Crystal; Space group; System; Method; Remark; Result
freestanding ZrO2 membrane with (111) faces and 5 cation layers, derived from the centrosymmetric Pbcn polymorph; -; indexed on a 5.0 × 5.6 × 5.2 Å cell, with 4 H2O taken up on each face per 48 Å² cell; r²SCAN+rVV10; "not checked against measurements; the Pbcn crystal isn't quite a minimum"; "Δd_1,2/d_bulk (cation layers counted from the surface, average of both surfaces) 0.7 %; Δd_2,3/d_bulk (cation layers counted from the surface, average of both surfaces) 0.7 %"
V_O with added N near the a-HfO2/a-InGa3Zn2O8 interface; -; 2.5 Å into the amorphous InGa3Zn2O8 from interface 1; HSE06; "one site in one model; a metastable level; the glass itself may hold the carrier; includes a wider rearrangement of the stack; this method missed its lab check"; "ε(+3/+2) − E_VBM, a-InGa3Zn2O8 2.48 eV; ε(+2/+1) − E_VBM, a-InGa3Zn2O8 2.06 eV"
V_O defect in the interface region of a-HfO2 on a-InGaZnO4; -; 4.1 Å into the amorphous InGaZnO4 from interface 2, at a site bonded to 1 Ga + 3 In, Fermi level at the VBM of amorphous InGaZnO4, against O2 molecules; r2SCAN; "one site in one model; not checked against measurements"; "ΔH_f (q = +1) 2.16 eV; ΔH_f (q = 0) 3.83 eV"
hydroxylated (-111) face of monoclinic-phase HfO2 bearing 2.3 terminal and 2.3 bridging OH groups per square nanometer; -; "Cl atom (in Cl3MoO; bonded to Mo, and to Hf of the surface; Cl-Mo 2.56 Å, Cl-surface Hf 2.62 Å) of the adsorbed product of the step O-H* + MoOCl4 → O-MoOCl3* + HCl, coverage 0.76 per nm²"; PBEsol ΔSCF on r²SCAN+rVV10 geometries; "its lab check passed, but had no case like this; the product may have lower forms"; Cl 2p3/2 XPS peak position on a binding-energy scale zeroed at the adsorbate-free surface's vacuum level and calibrated with one measured line 203.57 eV
bare (110) face of NiAl; -; O atom (bonded to C, and to Al of the surface) of intact adsorbed CF3COOH, coverage 1.08 per nm²; PBEsol ΔSCF on r²SCAN+rVV10 geometries; its lab check passed, but had no case like this; O 1s core-electron binding energy (CEBE) from E_F on a scale anchored to one measured line 530.95 eV
gaseous TiF3(OH); -; name: trifluoro(hydroxo)titanium; ωB97M-V without VV10//ωB97X-D3(BJ); not checked against measurements; orientationally averaged static electronic polarizability 5.64 Å^3
alpha-quartz SiO2; P3221; F on O's site next to Ge on Si's site, charge -1; r2SCAN; such values missed their lab check; "initial-state O 1s core-level binding energy shift relative to the pristine crystal for an atom 2.3 Å from the defect center -1.37 eV; initial-state O 1s core-level binding energy shift relative to the pristine crystal for an atom 2.6 Å from the defect center -1.20 eV; initial-state O 1s core-level binding energy shift relative to the pristine crystal for an atom 2.7 Å from the defect center -1.43 eV; initial-state O 1s core-level shift (CLS, binding-energy scale) from the perfect lattice for one atom in the shell 2.8 Å from the defect center, ranked 3rd of the shell's 3 site classes by decreasing value -1.50 eV; initial-state ΔE_B(O 1s) w.r.t. perfect crystal (one atom at r = 2.8 Å from defect center, 2nd highest value of 3 site types at this r) -1.32 eV; initial-state O 1s core-level binding-energy shift relative to the perfect crystal (single atom 2.8 Å from the defect center, highest value among 3 inequivalent sites at that distance) -1.24 eV"
beta-silicon nitride; -; Mg(Si) defect, charge -2, no free-carrier scattering, 1e20 defects/cm³, averaged over directions; r²SCAN + T-matrix and Boltzmann transport; "this method missed its lab check on dopants that give free carriers; the defect's scattering is probably a little low; this method makes the pure crystal's conductivity far too high"; Δ(1/κ) at 300 K 4.4 m K/kW
gas-phase reaction Co(acac)(C2H4)2 → Co(acac)(C2H4) + C2H4; -; acac: acetylacetonato; a collision-limit estimate on CCSD(T)//PBE0-D3(BJ); "not checked against measurements; a ground state's spin is unsure"; "log10 k_∞ (s⁻¹), upper bound, 200 °C 11.9; log10 k_∞ (s⁻¹), upper bound, 300 °C 13.0"
reaction Co(EtCp)* + O* → Co(cyclo[C(CHCH3)CHCHCHCH])* + OH* on Co(0001); -; -; harmonic transition-state theory on optB88-vdW//rev-vdW-DF2; the same calculation in rev-vdW-DF2 missed its lab check on barriers; "lg(k_f/s⁻¹) at 200 °C, site-normalised, unit coverages 2.7; lg(k_f/s⁻¹) at 300 °C, site-normalised, unit coverages 4.5; lg(k_f/s⁻¹) at 400 °C, site-normalised, unit coverages 5.8; log10(k_rev/s⁻¹) at 300 °C, per site at unit coverages 9.4"
cyclo[C(CCH3)CCHCHCH]* on Ni/Si-terminated NiSi(111); -; -; optB88-vdW//rev-vdW-DF2; the same calculation in rev-vdW-DF2 missed its lab check; formation energy with CH4(g) and H2(g) as reference states 6.99 eV
(111) face of Si with one Si–H bond per top-layer atom; -; ordered monolayer of the alkene C14H12 (Si-H* + R-CH=CH2 → Si-CH2CH2R*, R = biphenyl-4-yl), 3.13 molecules per nm², 2 per cell; rev-vdW-DF2; not checked against measurements; "monolayer formation energy per molecule from the uncoated substrate and the vapor (negative values favorable) -1.89 eV; areal reaction energy ΔE/A (uncoated surface and gas as reference, ΔE < 0 favorable) -5.9 eV/nm²"
one Pt atom adsorbed on O-covered TiN(111) (1 ML O at the positions of the next N plane); -; -; r²SCAN+rVV10; "this method missed its lab check on barriers; the adatom is metastable, as it's lower once it enters or rearranges the surface; an idealized termination"; hopping barrier along the easiest diffusion direction 0.329 eV
osmium (Os); P6_3/mmc; Cu(Os) defect; RPBE on r²SCAN geometries; not checked against measurements; solution energy of Cu relative to bulk Cu 1.35 eV
Se-doped InP (F-43m, 3.1×10²⁰ cm⁻³, 1.56% of P sites substituted); -; periodic array of neutral dopants, at the undoped r2SCAN+rVV10 lattice, no spin-orbit coupling; r2SCAN; not checked against measurements; "electron Fermi energy (E_F − E_c) from the unperturbed host band structure at the same carrier concentration 0.819 eV; density of states at E_F with the host bands unperturbed and E_F shifted to give the same electron concentration 2.4e+21 per eV per cm³"
Ga2O3 in the amorphous phase; -; "Ga atom (neighbours O at 1.89 and 1.92 Å; H at 1.58 Å; nearest metal Ga at 3.03 Å; 1.2 Å from the defect) with the most spin in its sphere at an O vacancy holding one H (charge 0; as H on metal; the missing O was bonded to 2 Ga; nearest metals Ga at 1.2 Å, Ga at 2.2 Å, Ga at 3.2 Å, Ga at 3.5 Å and Ga at 3.5 Å)"; HSE06 on r²SCAN geometries; "not checked against measurements; a learned potential made the glass; this method's Ga and In couplings were 30 to 70% too small in two measured radicals; the isotropic part lacks core polarization; this form is never the stable one in HSE06"; "a_iso for ⁶⁹Ga 1512 MHz; ⁶⁹Ga principal hyperfine coupling (smallest in magnitude) 1408 MHz; gallium-69 principal hyperfine parameter A of intermediate magnitude 1415 MHz; largest-magnitude ⁶⁹Ga A-tensor principal component 1713 MHz"
Bi adatom on a free-standing 1T-TiS2 monolayer containing a single top-layer S vacancy; -; -; r²SCAN+rVV10; not checked against measurements; "E_b(top→bottom) through the sheet, referenced to the landing site 3.30 eV; ΔE‡ for upward passage through the sheet, relative to the landing site on the lower face 2.35 eV"
the reaction HN(CH3)2* → N(CH3)2* + H* on Si-terminated tetragonal MoSi2(112); -; -; r²SCAN+rVV10//rev-vdW-DF2; not checked against measurements; reaction energy at infinite separation of the adsorbed species -0.38 eV
Si0.5Ge0.5(100)-(2×1), with one H on each dimer atom; -; "etch step (*Ge)2SiF2 + HF(g) + H2O(g) → (*Ge)SiF3 + *GeH + H2O(g) (HF breaking the Si-Ge back bond, with H2O as the proton's relay; once the site has reacted with 1 HF), at a site where one Si atom starts bonded to F at 1.60, F at 1.60, Ge at 2.37, Ge at 2.37 Å, 1.22 nm² cell"; ωB97M-V//r²SCAN+rVV10 with a CCSD(T) cluster correction; "not checked against measurements; one random arrangement of the alloy"; "total adsorption energy of both molecules before reaction, negative if bound -0.76 eV; energy of reaction between the separated reactants and the separated products -1.11 eV; energy change from the separated reactants to the products as adsorbed, desorption not included -1.22 eV; desorption energy of the volatile product 0.11 eV"
zinc(II) oxide (ZnO); -; Be(Zn) defect, neutral, 1e20 defects/cm³; PBEsol (partly with r²SCAN force constants) + T-matrix and Boltzmann transport; "the same calculation in r2SCAN missed its lab check; the longest shear waves are probably too slow"; "mode-averaged phonon-defect scattering rate at ν = 0.5 THz 0.046 ns⁻¹; mode-averaged phonon-defect scattering rate at ν = 1 THz 0.53 ns⁻¹"
a-In–Ga–Zn–O with cation ratio In:Ga:Zn = 3:1:2; -; "In atom (with a share of the trapped electrons; neighbours O at 2.09, 2.23 and 2.27 Å; nearest metal In at 2.90 Å; 3.72 Å from the defect) at interstitial H (charge -1; as a hydroxyl; nearest metals Zn at 2.3 Å, Ga at 2.4 Å, Zn at 2.7 Å, In at 2.8 Å and Ga at 2.8 Å)"; HSE06 on r²SCAN geometries; "such values missed their lab check, which had only other elements; a learned potential made the glass; it may ionize in a larger cell; metals trap two of the electrons, and in HSE06 such forms are almost never as stable as charge +1; includes a lasting rearrangement of the glass"; "quadrupole coupling constant C_Q of ¹¹⁵In -305 MHz; EFG asymmetry parameter η 0.41"
atomic boron occupying a subsurface interstice of cobalt/silicon-terminated CoSi(100); -; 1.3 B atoms/nm², most stable site 2.15 to 4.3 Å deep; BEEF-vdW on rescaled rev-vdW-DF2 geometries; "the same calculation in rev-vdW-DF2 missed its lab check on pure metals; the clean slab may be magnetic; metastable, as a structure with a displaced host atom lies lower"; E_abs = E(host + B) − E(host) − [E(BH3, gas) − 3/2 E(H2, gas)] 1.28 eV
Ge–H bond cleavage by H2O in the GeH(SiH3)(OH)–H cluster model of SiGe in aqueous solution; -; 3 further explicit waters, in pure water, direct path with no adduct; B3LYP-D4/C-PCM; "this method missed its lab check; ωB97M-V's barriers for Ge and SiGe are far above those from measured etch rates"; Gibbs free energy increase at 25 °C between the two points that define the ωB97M-V barrier 160.3 kJ/mol
OH-terminated amorphous Ta2O5 (4.7 OH nm⁻²); -; "reaction [C6H6N]* + MoCl5 → Cl* + [C6H6N]MoCl4 at a full inhibitor layer of aniline (bound by aniline + OH* → C6H6N* + H2O; 3.9 per nm²), less one molecule per cell,, 1.27 nm² cell"; HSE06-D3(BJ)//r²SCAN+rVV10; "not checked against measurements; one patch of a glass that a learned potential made; the separated products may be too high; the slab has a lower form"; E(separated products) − E(separated reactants) -0.23 eV
Cl-loss channel forming GeI2⁻ in DEA to gaseous GeClI2; -; -; CCSD(T)//ωB97X-D3(BJ); not checked against measurements; reaction threshold energy from thermochemistry at 0 K 0.27 eV
SiBr2I2/t-WSi2(112) (Si-terminated); -; -; rev-vdW-DF2; "an adsorbate has partly split; a pose with a barely broken bond is lower; some starts fell apart, so it may be short-lived"; "nearest-neighbour Br_ads–Si_surf distance 2.37 angstrom; nearest-neighbour I_ads–Si_surf distance 2.57 angstrom; d_max(Br-Si) within the adsorbate 2.75 angstrom; d_max(Si-I) within the adsorbate 2.97 angstrom"
metallic rhodium (Rh); Fm-3m; bound vacancy–nitrogen pair, N next to 5 Rh, including the vacancy's formation, N taken from N2 gas; r2SCAN; not checked against measurements; "solution energy E_sol excluding zero-point energy 2.66 eV; dissolution energy including zero-point vibrational energy 2.68 eV"
Hf/N-terminated HfN(100) with adsorbed CH2CNH; -; -; detailed balance with unit sticking on optB88-vdW//rev-vdW-DF2; the same calculation in rev-vdW-DF2 missed its lab check on binding energies; "log10(k_des/s⁻¹) at 200 °C -10.1; log10(k_des/s⁻¹) at 300 °C -5.2; log10(k_des/s⁻¹) at 400 °C -1.8"
magnesia (MgO); -; In diffusing interstitially, path: the lowest for long-range travel, charge +1; PBEsol; "a rival form or path lies close; not checked against measurements"; "lowest eigenvalue of the saddle-point elastic dipole tensor relative to the orientation-averaged ground state (positive for lattice expansion) -11.6 eV; intermediate principal value of the saddle-point elastic dipole tensor relative to the orientation-averaged ground state (positive = expansive) 6.6 eV; highest principal value of the activation elastic dipole tensor (saddle point minus orientation-averaged ground state, positive for expansion) 14.0 eV"
wurtzite GaN with 33.3% Sc on the cation sublattice; -; (0001) film at -1% biaxial strain, one quasi-random Ga32Sc16N48 cell, uniform polarization reversal through the layered hexagonal structure; PBEsol; "the same calculation in r2SCAN+rVV10 missed its lab check; real films switch at far lower fields"; "homogeneous-switching coercive field from the path's steepest slope, forward 27.4 MV/cm; intrinsic coercive field for backward switching, from the steepest slope of the energy path 27.4 MV/cm"
the aqueous cleavage of the Ge-H bond of GeH(GeH3)2-H (a cluster model of germanium) by OH⁻; -; no further explicit waters, etchant at 1 mol/L, direct path with no adduct; DLPNO-CCSD(T)/CBS//B3LYP-D4 plus ωB97M-V/SMD solvation; "this method missed its lab check; the change with temperature is unreliable; rough, as its top isn't a saddle; with so few waters the separated reactants lie too high, so the etchant seems too reactive; ωB97M-V's barriers for Ge and SiGe are far above those from measured etch rates"; lg(k/s⁻¹) per bond from Eyring theory at 80 °C and c(etchant) = 1 mol/L -1.1
the product complex of the gas-phase ligand exchange Mo(CH2CHCH2)Cp(CO)2 + Si2H6 → MoHCp(CO)2 + CH2CHCH2SiH2SiH3; -; singlet; ωB97M-V//ωB97X-D3(BJ); not checked against measurements; H(298 K) − ΣH(free reactants, 298 K) 0.1 kJ/mol